Computed values

non-crystalline Al$_2$O$_3$ with 7.2 F atoms per square nanometre, ligand transfer F* + BCl3 → Cl* + BFCl2, which hands Cl to a top Al atom (originally bonded to 2 O and 2 F), 1.11 nm² supercell by HSE06-D3(BJ)//r²SCAN+rVV10 (remark: r2SCAN+rVV10 missed its lab check on barriers; a barrierless path may exist; a lower path may exist; one patch of a glass that a learned potential made; the surface is metastable, as it has a lower form) => activation barrier relative to the adsorbed state 0.24 eV, apparent activation barrier relative to the separated reactants -0.30 eV, E$_{TS}$ − E$_{products}$(ads) 0.59 eV, largest cumulative energy rise from any state to a later one on the reaction and desorption pathway 0.48 eV
a free-standing (-111) film of 6 cation layers cut from monoclinic (P21/c) HfO2, bare, doped with 1 Mg for Hf and 1 O vacancy per 44 Å² cell, dopants in the outermost cation layer by one-shot HSE06 on r²SCAN+rVV10 orbitals and geometries (remark: the same calculation in r2SCAN+rVV10 missed its lab check) => segregation energy from the film's middle (negative if favorable) -1.703 eV per Mg
amorphous SiO2 with 4.1 OH per nm², surface O atom (bonded to Si, and to Ga of the adsorbate; 0.4 Å below the adsorbate-free surface's top heavy atom) beside the adsorbed product of the step O-H* + (O)2GaEt* → (O)3Ga* + C2H6 (earlier: GaEt3 binds at O-H and loses Et as C2H6, then the grafted group loses Et as C2H6 to another O-H), coverage 0.69 per nm² by HSE06 ΔSCF on r²SCAN+rVV10 geometries (remark: its lab check passed, but had no case like this; one small patch, and a learned potential made the glass; the surface is metastable, as it has a lower form; the product may have lower forms) => O 1s XPS binding energy referred to the vacuum level of the surface before adsorption and calibrated to a single measured peak 537.26 eV, O 1s relative binding energy (substrate line set to zero) -0.91 eV
molecular N$_2$ interstitial defect in amorphous InGaO (In/Ga = 3/1), site: beside a void, form at q = 0: N$_2$ molecule, metal bonds: none on either N, E$_C$ − E$_F$ = 0 eV, reference: N$_2$(g) by HSE06 hybrid DFT (remark: a learned potential made the glass; not checked against measurements; without dispersion; one site in one model) => defect formation energy E^f[X^q] for q = 0 1.57 eV
aqueous GeCl(OH)$_2$-OGeH$_3$ + HF reaction (Ge–O cleavage, GeO$_2$ cluster model), extra explicit waters: 3, etchant: 1 M, mechanism: associative by r²SCAN-D4/SMD//B3LYP-D4 (remark: this method missed its lab check) => ΔG‡ at 25 °C (maximum rise in G from the reactants or any prior minimum) 30.5 kJ/mol, decadic logarithm of the Eyring–Polanyi rate per bond in s⁻¹ at 25 °C with etchant at 1 mol dm⁻³ 7.5
gas-phase dissociation Si(CH2tBu)Cl3 → Si(CH2tBu)Cl2 + Cl by PBE0-D3(BJ)//ωB97X-D3(BJ) (remark: not checked against measurements) => bond dissociation energy at 0 K 4.62 eV
the reaction Al(C2H5)2(EtCp)* → Al(C2H5)2* + (EtCp)* on Al-terminated RuAl(100) by harmonic transition-state theory on optB88-vdW//rev-vdW-DF2 (remark: the same calculation in rev-vdW-DF2 missed its lab check on barriers; no saddle, and the path may rise further) => decadic logarithm of the forward rate coefficient in s⁻¹ at 200 °C 12.0, decadic logarithm of the forward rate coefficient in s⁻¹ at 300 °C 12.1, decadic logarithm of the forward rate coefficient in s⁻¹ at 400 °C 12.2, log₁₀(k_−1/s⁻¹), reverse step, per site with θ = 1 for each reacting adsorbate, T = 300 °C 11.5, log10 of the reaction probability per gas-surface collision at 300 °C 0.0
N on O's site with added H near the interface of amorphous HfO2 on amorphous InGaZn4O7, 2.7 Å into the amorphous InGaZn4O7 from interface 1 by HISS (remark: one site in one model; includes a wider rearrangement of the stack; the passivant doesn't stay bonded at the defect; not checked against measurements) => binding energy with respect to atomic H (positive = exothermic binding) at E$_F$ = E$_V$ of amorphous InGaZn$_4$O$_7$ 6.03 eV, H binding energy with E$_F$ at midgap of a-InGaZn$_4$O$_7$ (free-atom reference, positive = bound) 4.33 eV
a 5-atom Cu cluster on θ-TaN(0001), with a full layer of NH in the places of the next N, lowest form found, unreacted with the surface by r²SCAN+rVV10 (remark: this method missed its lab check; a lower flat form between the capping groups may have been missed; the program warned about an electronic state; the slab's magnetism may be an artefact; a cluster changed between flat and heaped in this method; an idealized termination) => binding energy per atom relative to isolated adatoms (positive = bound) 0.50 eV, single-atom removal energy, referenced to an isolated adatom on the surface 0.68 eV, energy per atom relative to the bulk metal 1.65 eV, E$_b$ = (E$_{slab}$ + n E$_{atom}$ − E$_{cluster}$/slab)/n 2.49 eV, splitting energy into 3-atom + 2-atom adsorbed clusters 1.25 eV
polar orthorhombic (Pca21) HfO2 with Al on 6.25% of the cation sites and Ta on 6.25% of the cation sites, (001) film at -2% biaxial strain, one quasi-random Hf28Al2Ta2O64 cell by DFT-LDA (remark: not checked against measurements) => lattice parameter a 5.075 Å, b-axis lattice parameter 4.842 Å, cell parameter c 5.045 Å
bare Si(100), with buckled dimers (p(2×2)), reaction Si2H6 → SiH3* + SiH3*, 1.18 nm² cell, gas at 10 Pa by transition-state theory on optB88-vdW//r²SCAN+rVV10 (remark: r2SCAN+rVV10 missed its lab check on sticking probabilities; a lower path may exist; an approximate top, which may be no true saddle) => log k (base 10, k in s⁻¹) for the surface reaction from the adsorbed state at 250 °C 5.8
reaction Al(C2H5)(acac)* → Al(acac)* + C2H5* on Al/Ni-terminated NiAl(110), acac: acetylacetonate by RPBE//rev-vdW-DF2 => barrier height from the adsorbed reactant to the transition state 0.69 eV
As_Si defect in the topmost plane of the Si-terminated (011) surface of PtSi, indices refer to a cell with b < a < c by BEEF-vdW on rescaled rev-vdW-DF2 geometries (remark: the same calculation in rev-vdW-DF2 missed its lab check on pure metals) => substitutional impurity formation energy (μ_As set by gaseous AsH$_3$ minus 3/2 H$_2$, μ_Si by bulk solid Si) -1.04 eV, energy change on moving the impurity to this site from an equivalent site 5.1 Å below the surface -1.43 eV
indium phosphide (F$\bar{4}$3m, #216), Sb_P at the ISF on the (111) plane, net charge 0 e by r²SCAN (VASP) (remark: not checked against measurements) => segregation energy at the site closest to the fault plane (negative = bound) -0.005 eV
the reaction CNHC* → CNC* + H* on Ni(111) by optB88-vdW//rev-vdW-DF2 (remark: the same calculation in rev-vdW-DF2 missed its lab check) => barrier height from the adsorbed reactant to the transition state 1.30 eV
V_Ge near the interface of a pseudomorphic Si$_{0.5}$Ge$_{0.5}$ epilayer on Si(001), in the Si$_{0.5}$Ge$_{0.5}$, 2.1 Å away from interface 1, site bonded to 2 germanium and 2 silicon atoms by HSE06 hybrid DFT (remark: one site in one model) => net spin moment, q = 0 0.00 Bohr magnetons, shortest Si-Si distance across the vacancy in charge state 0 2.82 Å
pristine surface of amorphous InGaZnO$_4$, C atom (bonded to H and 2 C, and to Zn of the surface) of intact adsorbed MgCp2, coverage = 0.86/nm2 by r²SCAN ΔSCF on r²SCAN+rVV10 geometries (remark: its lab check passed, but had no case like this; one small patch, and a learned potential made the glass; partly dissociated, with a bond stretched by over 18%; at best metastable, as a reacted form is lower) => C 1s XPS binding energy referred to the vacuum level of the surface before adsorption and calibrated to a single measured peak 289.87 eV
interstitially incorporated Al in amorphous Ti$_{42}$Si$_8$N$_{50}$, optimized from starting points in the largest free-volume pockets, avg. over sites by r2SCAN meta-GGA (remark: this method missed its lab check; a learned potential made the glass; single hops understate the barrier to diffusion) => lowest single-hop migration barrier 1.46 eV, solution energy at the transition state of the lowest-barrier hop (bulk Al reference) 1.11 eV
Br2 adsorbed on bare NiSi(010), in the setting Pnma, whose b is the shortest axis, coverage 0.89 per nm², reacted: split into 2 × Br (on Si), 1 Br-Br bond opened by RPBE (remark: the thin slab distorts; the surface is metastable, as it has a lower form) => shortest interfacial Br-Si bond, adsorbate Br to substrate Si 2.30 Å
amorphous In-Ga-Zn oxide (In:Ga:Zn = 3:1:2), O atom (bonded to 1 In, 1 Ga and 2 Zn; 3.91 Å from the defect) at an O vacancy holding two H (charge 0; as two H on metals; the missing O was bonded to 4 In; nearest metals In at 1.9 Å, In at 2.2 Å, In at 2.4 Å, In at 2.4 Å and Ga at 3.4 Å) by LAK on r²SCAN geometries (remark: such values missed their lab check; a learned potential made the glass) => ¹⁷O C_Q -2.38 MHz
the gas-phase dissociative ionization e⁻ + AlCpH → AlCp⁺ + H + 2 e⁻ by r²SCAN-D4//ωB97X-D3(BJ) (remark: not checked against measurements) => thermodynamic threshold energy at 0 K 8.73 eV
a single Rh adatom on Rh(111) with Zr in a quarter of its top layer by DFT (PBEsol) (remark: not checked against measurements; the added element's arrangement is assumed) => lowest hopping diffusion barrier 0.419 eV
monoclinic HfO2 (P21/c), C on O's site next to Ta on Hf's site, charge +2, at a 3-fold site of O, C1 symmetry, local vibrational mode: the only one, mainly a stretch of O-C by r2SCAN meta-GGA => mode kinetic energy fraction on the defect C 0.68, squared amplitude of the normalised mass-weighted eigenvector on one O atom at a distance of 1.45 Å from the defect C 0.25
reaction Ir(C2H4)2(acac)(g) + 47/2 O3(g) → Ir(s) + 9 CO2(g) + 47/2 O2(g) + 15/2 H2O(g), acac: acetylacetonate by ωB97M(2) with measured sublimation enthalpies (remark: the same calculation in ωB97M-V missed its lab check) => ΔH$_r$ at 298 K -95.00 eV